First-principles data

| crystal | symmetry | system | functional | lowest optical phonon at the zone centre (negative if imaginary) [cm⁻¹] |
|---|---|---|---|---|
| cubic NbO | Pm-3m, cubic | (001) in-plane biaxial strain of -2% | DFT-PBE | 131.1 |
| rhombohedral AsBrCd2 | R3m, rhombohedral | - | SevenNet-l3i5+D3(BJ) (machine-learned potential) | 33.53 |
| monoclinic O5PbW | Pm, monoclinic | - | PET-MAD-S 1.6 (machine-learned potential) | -198.0 |
| tetragonal BiOCl | P4/nmm | +4.5% uniaxial strain along [110] | PBE+D3(BJ) | 52.30 |
| Pb2FeSnO6 | P4/mmm | - | MACE-MPA-0 (machine-learned potential) | -115.8 |
| MoSe2 | - | sheet, +1% biaxial strain in its plane | revPBE | 153.9 |
| trigonal As2O6Pb | P-31m, trigonal | - | RPBE | 67.06 |
| Hg3Se2Te | Imm2 | - | DFT (LDA) | 21.22 |
| purple gold (Al2Au) | - | +1% strain along the [111] axis, no transverse cell relaxation | EAM (force field) | 161.7 |
| tetragonal ordered Ti0.5Zr0.5N | P4/mmm, tetragonal | at 2 GPa | PET-MAD-S 1.6 (machine-learned potential) | 198.8 |
| HfO2 | P42/nmc | -1% biaxial strain in the (110) plane | DFT-PBEsol | 104.8 |
| C15 YIr2 | Fd-3m | -1.5% biaxial strain in the (001) plane, other dimensions held | DFT-PBEsol | 52.69 |
| WS2 | - | sheet, +1% biaxial strain in its plane | PET-OMat-S+D3(BJ) (machine-learned potential) | 288.3 |
| monoclinic CNTaTi | Cm, monoclinic | - | PET-MAD-S 1.6 (machine-learned potential) | 100.5 |
| orthorhombic InN3Sc2 | Immm, orthorhombic | at the lattice parameters of YSc2N3 | DFT-PBE | 114.6 |
| orthorhombic Co4Fe9Mn3 | Pmmm, orthorhombic | - | SevenNet-l3i5 (machine-learned potential) | -50.45 |